Computed values

formula, symmetry, method, remark, highest optical phonon frequency at Γ [cm-1]
CuZrH6, R-3m, PET-MAD-S 1.6 (machine-learned potential), without LO-TO splitting, 1380
tetragonal WSeO6, "P4/mmm, tetragonal", PET-OMat-S (machine-learned potential), without LO-TO splitting, 815